Q: What does vdW-DF-cx give for orthorhombic In6AuCuLa2 in Amm2?
A: The heat of formation is -0.40 eV/atom.

Task: estimate the DFT (PBEsol) result for orthorhombic Zn3Y3InMg2 in Amm2.
Answer: heat of formation -0.38 eV/atom

Task: estimate the r2SCAN+SOC result for rhombohedral Au2Ti2C in R-3m (remark: doubtful: it includes the strain energy of another functional's geometry).
Answer: heat of formation -0.65 eV/atom

Task: estimate the HSE06 hybrid DFT result for orthorhombic Sn4Pd5Ag6Cu in Fmm2 (remark: doubtful: it includes the strain energy of another functional's geometry).
Answer: heat of formation -0.30 eV/atom

Task: estimate the r2SCAN meta-GGA result for rhombohedral LaCsTe2 in R3m.
Answer: heat of formation -1.76 eV/atom

Q: What does DFT (PBEsol) give for cubic Pt4Se3S in Pm-3m?
A: The heat of formation is -0.02 eV/atom.

Task: estimate the MACE-MPA-0 (machine-learned potential) result for trigonal AlWV in P3m1.
Answer: heat of formation -0.11 eV/atom

Q: What does MACE-MPA-0 (machine-learned potential) give for orthorhombic Zn4HgSTe4 in Imm2?
A: The heat of formation is -0.45 eV/atom.

Task: estimate the HSE06 hybrid DFT result for Y2Au2Sn in P42/mnm (remark: doubtful: it includes the strain energy of another functional's geometry).
Answer: heat of formation -0.91 eV/atom

Q: What does AM05 give for tetragonal Cu4PtRh in P4/mmm (remark: doubtful: it includes the strain energy of another functional's geometry)?
A: The heat of formation is 0.01 eV/atom.

Task: estimate the DFT (PBEsol) result for monoclinic BiZn3I3 in Pm.
Answer: heat of formation -0.39 eV/atom

Q: What does PBEsol+D3(BJ) give for triclinic AgCuGeS3 in P1 (remark: doubtful: it includes the strain energy of another functional's geometry)?
A: The heat of formation is -0.31 eV/atom.

Q: What does HSE06 hybrid DFT give for tetragonal NiPt5Co4 in P4/mmm (remark: doubtful: it includes the strain energy of another functional's geometry)?
A: The heat of formation is -0.42 eV/atom.

Task: estimate the OFR2 result for V2Ir3Zn in P4/mmm (remark: doubtful: it includes the strain energy of another functional's geometry).
Answer: heat of formation -0.46 eV/atom

Q: What does MS-PBEl give for monoclinic ZnSr2NAs in P2_1/m (remark: doubtful: it includes the strain energy of another functional's geometry)?
A: The heat of formation is -0.79 eV/atom.

Q: What does r2SCAN meta-GGA give for orthorhombic Cd4OS3 in Pmn2_1?
A: The heat of formation is -0.88 eV/atom.